the gas-phase ligand exchange TaH3F2 + SiH4 → TaH4F + SiH3F / ωB97X-D3(BJ) / activation entropy at 298 K and 1 bar (from separated reactants, singlet path): -150.8 J/(mol K) / zero-point contribution to the activation enthalpy (from separated reactants, singlet path): 12.3 kJ/mol